First-principles data

Ge(100)-2×1 with the dangling bond of every dimer atom saturated by one H, etch step (*Ge)2(*GeH)Ge• + CCl4(g) → (*Ge)2(*GeH)GeCl + CCl3(g) (the dangling bond taking Cl from CCl4), 1.28 nm² cell by transition-state theory on HSE06-D3(BJ)//r²SCAN+rVV10 (remark: this method missed its lab check on barriers; semilocal DFT tends to lower or remove radicals' barriers) -> log10 of the reaction rate per free site in s⁻¹ from the gas phase at 1 Torr and 250 °C 4.5, log10 of the reaction rate per free site in s⁻¹ from the gas phase at 1 Torr and 600 °C 3.7, log₁₀[k(25 °C)/s⁻¹] for reaction from the adsorbed complex 11.1, log₁₀[k(250 °C)/s⁻¹] for reaction from the adsorbed complex 11.7, log₁₀[k(600 °C)/s⁻¹] for reaction from the adsorbed complex 12.0
4H-polytype SiC, (0001) surface with bilayer steps, remaining dangling bonds terminated by H, reaction H(g) + SiH2Cl* → SiH2* + HCl(g) (abstraction by a radical) at a surface C atom at a step's edge, a neighbouring C bears H, 2.62 nm² cell by transition-state theory on ωB97M-V//r²SCAN+rVV10 with a CCSD(T) cluster correction (remark: r2SCAN+rVV10 missed its lab check on barriers) -> log10 of the reaction rate per free site in s⁻¹ from the gas at 1 Torr and 1100 °C 2.9, log10 of the reaction rate per free site in s⁻¹ from the gas at 1 Torr and 1350 °C 3.4, log10 of the reaction rate per free site in s⁻¹ from the gas at 1 Torr and 1600 °C 3.7
a-In–Ga–Zn–O with cation ratio In:Ga:Zn = 2:3:1, In atom (bonded to 5 O; 3.95 Å from the defect) at an O vacancy (charge 0; the missing O was bonded to 1 In and 2 Ga; nearest metals Ga at 1.7 Å, Ga at 1.8 Å, In at 2.6 Å, In at 3.2 Å and Zn at 3.5 Å) by LAK on r²SCAN geometries (remark: such values missed their lab check, which had only other elements; a learned potential made the glass) -> QCC C_Q for In-115 -246 MHz
β-Si<sub>3</sub>N<sub>4</sub>(0001) surface with 6.0 NH<sub>2</sub>/nm² and 6.0 NH/nm², reaction N-H* + LaCp3 → N-La(C5H5)2* + CpH (first ligand exchange), 1.50 nm² cell by RPBE//r²SCAN+rVV10 (remark: not checked against measurements) -> reactant adsorption energy (negative if bound) 0.51 eV, energy of reaction ΔE<sub>r</sub> (reactants and products both separated) 1.54 eV, energy of the separated products relative to the separated reactants for the best site identified 1.11 eV, reaction energy ΔE<sub>r</sub> before product desorption, referenced to the separated reactants 1.99 eV, volatile by-product desorption energy -0.46 eV
bare Ta(110) substrate, ordered monolayer of the amine C10H6F17N (R-NH2 → RNH2*, R = 1H,1H,2H,2H-perfluorodecyl) by rev-vdW-DF2 (remark: this kind of calculation missed its lab check) -> packing density with the lowest energy per molecule among 2.61, 3.26 and 3.72 2.61 molecules/nm²
monoclinic ZrO<sub>2</sub>, O<sub>i</sub>-Si<sub>Zr</sub> associate, charge +1, spin 1/2, about C1 symmetry, nucleus: Si with 6 O at 1.73 to 1.87 Å, part of the defect, 1.85 Å from the atom with the most spin by r²SCAN on HSE06 geometries (remark: the isotropic part lacks core polarization) -> isotropic ²⁹Si hyperfine parameter A<sub>iso</sub> 18.6 MHz, ²⁹Si anisotropic hyperfine parameter b (with A∥ = a + 2b) -0.26 MHz
non-crystalline In-Ga oxide of metal composition In:Ga = 1:2, In atom (bonded to 6 O; 3.50 Å from the defect) at an O vacancy holding two H (charge +2; as one H on metal and a hydroxyl; the missing O was bonded to 2 Ga; nearest metals Ga at 1.8 Å, Ga at 2.0 Å, Ga at 2.7 Å, In at 3.3 Å and In at 3.5 Å) by HSE06 on r²SCAN geometries (remark: such values missed their lab check, which had only other elements; a learned potential made the glass) -> QCC C_Q for In-115 -127 MHz
Mo on W's site in free-standing monolayer WS2 (2H) under 4% biaxial tension by HSE06 (remark: such sites, shapes and spins missed their lab check) -> overall spin moment when the charge is 0 0.0 Bohr magnetons, nearest-neighbour Mo–S distance in charge state 0 2.43 Å, Bader charge of the Mo atom in charge state 0 1.31 e